PBEsol run on ScOs2 (space group Fd-3m, no. 227) finished: atomic volume = 16.3 Å³/atom
SevenNet-0 (machine-learned potential) run on TiTaCr4 (space group F-43m, no. 216) finished: bulk modulus = 227 GPa